Calculations on a two-dimensional crystal of beta-gallium telluride (3 layers) with PBE+D3+SOC yield an ionization potential of 4.59 eV. Experiment gives GaTe (C2/m) an ionisation energy of 4.95 eV.

With r2SCAN, we obtain for the (100) surface plane of TaVO5 [Pmn21, no. 31] (7.5 Å film) an ionization potential of 7.16 eV.

With r2SCAN, we obtain for a two-dimensional crystal of ZnBi2Se4 an ionization potential of 5.75 eV.

Calculations on the (11-20) surface plane of In5P3AsSb [R3m, no. 160] (4.3 Å film) with PBE yield an ionization potential of 5.20 eV.

Calculations on a sheet of ZrPtSe4 with PBEsol yield an ionization potential of 5.00 eV.

Calculations on a sheet of TiS3 with LDA yield an ionization potential of 5.37 eV.

With LDA, we obtain for the (010) surface plane of Si2CGe [Cm, no. 8] (6.8 Å film) an ionization potential of 5.20 eV.

Calculations on the (100) surface plane of palladium diphosphide [C2/c, no. 15] (5.9 Å film) with r2SCAN yield an ionization potential of 5.10 eV.